Computed values

CHP5O3 [Cc] / r2SCAN+D3(BJ) / electron band mass 0.94 m0
BaAl2ZrO6 [P21/c] / vdW-DF-C09 (remark: doubtful) / electron band mass 0.88 m0